amorphous InGaZnO4 of low density (5.24 g/cm³), O atom (neighbours Ga at 1.86 Å (which has 4 O), Zn at 1.95 Å (4 O), In at 2.11 Å (5 O)), defect-free, quenched sample 1, 1 eV broadening, energy scale calibrated to ZnO's measured peak by r²SCAN with half a core hole (remark: not checked against measurements; a learned potential made the glass) → peak cross-section of the O K-edge absorption (1st of 3 peaks) 1.01 Mb, peak cross-section of the O K-edge absorption (2nd of 3 peaks) 0.88 Mb, peak cross-section of the O K-edge absorption (3rd of 3 peaks) 0.47 Mb